First-principles data

With r2SCAN, we obtain for BiCd2InO6 (R3) a calculated direct band gap with SOC of 0.75 eV.